DFT results

According to r2SCAN on HSE06 geometries, substitutional sulfur on the silicon site in 4H-SiC (P63mc) (polytype 4H, quasicubic (k) Si lattice site, defect charge -1, total spin 1/2, point group ≈ Cs) has a net spin on all the C atoms of 0.66 electrons, a net spin on all the S atoms of 0.14 electrons and a net spin on all the Si atoms of 0.20 electrons.
At the PBEsol on HSE06 geometries level, a magnesium substitutional adjacent to a sulfur substitutional in cubic diamond (C) (q = +1, S = 1/2, approximately C_3v symmetry) shows a net spin on all the C atoms of 0.84 electrons, a net spin on all the Mg atoms of 0.05 electrons and a net spin on all the S atoms of 0.11 electrons.